Computed values

rMS-RPBEl run on Mg₃RuRh₂Sn₃ (P6̄2m, #189), (101̄0)-oriented surface, slab thickness = 6.5 Å finished: calculated band gap E_g = 0.0 eV